Computed values

Formula	Functional	Remark	Result
Σ19 [-111] symmetric tilt GB with boundary plane (532) in BCC Nb	DFT-r2SCAN	may depend on the cell's size	radius of the largest interstitial hole, to the nearest nucleus 2.01 Å
asymmetric 41.0° grain boundary (1 -11 7)/(3 -3 1) (Σ57) in fcc Ir	DFT-r2SCAN	-	radius of the largest empty sphere, measured to the nearest nucleus 2.20 Å
the asymmetric 22.6° grain boundary (13 -11 3)/(7 13 -9) (Σ13) in CsCl-type NiAl	DFT-r2SCAN	-	radius of the largest empty sphere, measured to the nearest nucleus 2.05 Å
Σ25 (430)[001] symmetric tilt grain boundary in CsCl-type RuAl	DFT-r2SCAN	may depend on the cell's size	radius of the largest interstitial hole, to the nearest nucleus 2.22 Å
θ-CuAl2 (-5 5 -6)/(2 1 -1) 82° asymmetric GB	DFT-r2SCAN	-	radius of the largest empty sphere, measured to the nearest nucleus 2.16 Å
Σ55 (9-52)[11-2] symmetric tilt grain boundary in bcc Mo	DFT-r2SCAN	-	radius of the largest interstitial hole, to the nearest nucleus 2.19 Å
Σ3 (441)/(225)[1-10] ATGB of CsCl-type IrAl	DFT-r2SCAN	-	radius of the largest interstitial hole, to the nearest nucleus 2.16 Å
asymmetric tilt grain boundary in fcc Rh with tilt axis [111], θ = 33.3° and GB planes (-1 7 -6)/(-2 3 -1)	DFT-r2SCAN	-	radius of the largest empty sphere, measured to the nearest nucleus 2.18 Å
[-111] symmetric tilt GB Σ13(431) of fcc-Cu	DFT-r2SCAN	-	radius of the largest interstitial hole, to the nearest nucleus 1.92 Å
asymmetric 35.4° grain boundary (1 -4 1)/(-11 -4 5) (Σ27) in bcc W	DFT-r2SCAN	-	radius of the largest empty sphere, measured to the nearest nucleus 2.11 Å
asymmetric 67° grain boundary (0 1 -3)/(-3 -2 3) in D023 Al3Zr	DFT-r2SCAN	-	radius of the largest empty sphere, measured to the nearest nucleus 2.35 Å
Σ51 (551)[1-10] symmetric tilt grain boundary in rock-salt MgO	DFT-r2SCAN	a lower structure may exist	radius of the largest interstitial hole, to the nearest nucleus 1.98 Å
Σ11 (113)[1-10] symmetric tilt grain boundary in rock-salt HfN	DFT-r2SCAN	-	radius of the largest interstitial hole, to the nearest nucleus 2.26 Å
the (11-27)[1-100] symmetric tilt grain boundary in hcp Ti	DFT-r2SCAN	r2SCAN puts another bulk phase lower; a lower structure may exist; may depend on the cell's size; the boundary is a wide layer	radius of the largest interstitial hole, to the nearest nucleus 2.11 Å
symmetric [1-100] tilt GB on the (11-24) plane in hcp Ru	DFT-r2SCAN	-	radius of the largest interstitial hole, to the nearest nucleus 2.19 Å
(43-71) twin in WC-type TaN	DFT-r2SCAN	a lower structure may exist	radius of the largest interstitial hole, to the nearest nucleus 2.18 Å
the Σ5 (210) twin boundary in B20 CoSi	DFT-r2SCAN	r2SCAN probably overstates its magnetism	radius of the largest interstitial hole, to the nearest nucleus 1.87 Å
the Σ3 (111)[1-10] symmetric tilt grain boundary in fcc Al	DFT-r2SCAN	-	radius of the largest interstitial hole, to the nearest nucleus 2.00 Å
Σ25 (430)[001] symmetric tilt grain boundary in CsCl-type RhAl	DFT-r2SCAN	may depend on the cell's size	radius of the largest interstitial hole, to the nearest nucleus 2.21 Å
Σ31 (7-32)[11-2] symmetric tilt grain boundary in rock-salt TiN	DFT-r2SCAN	-	radius of the largest interstitial hole, to the nearest nucleus 2.04 Å
the asymmetric 61.9° grain boundary (1 -5 5)/(-7 -1 1) (Σ17) in fluorite NiSi2	DFT-r2SCAN	-	radius of the largest empty sphere, measured to the nearest nucleus 2.32 Å